{"compound": "GdZn7Ni12O31F", "space_group": "Cm", "method": "r2SCAN+U", "remark": "the magnetic order is undecided", "total magnetic moment per atom [μ_B/atom]": 0.17}
{"compound": "La2CdAs4", "space_group": "P2_1", "method": "r2SCAN", "total magnetic moment per atom [μ_B/atom]": 0.00}
{"compound": "La2SnO", "space_group": "P3_121", "method": "r2SCAN", "total magnetic moment per atom [μ_B/atom]": 0.00}
{"compound": "Ta2Ni7Te", "space_group": "I4mm", "method": "r2SCAN+rVV10", "total magnetic moment per atom [μ_B/atom]": 0.00}
{"compound": "Ca10As2S7", "space_group": "Cmc2_1", "method": "r2SCAN", "total magnetic moment per atom [μ_B/atom]": 0.00}
{"compound": "Rb2NaNbO4", "space_group": "Pmmn", "method": "HSE06", "total magnetic moment per atom [μ_B/atom]": 0.00}
{"compound": "Ti5Fe2Ru8Sn2Si3", "space_group": "I4/mmm", "method": "r2SCAN+rVV10", "total magnetic moment per atom [μ_B/atom]": 0.00}
{"compound": "ScTe3", "space_group": "P2_1/m", "method": "r2SCAN+D4", "total magnetic moment per atom [μ_B/atom]": 0.00}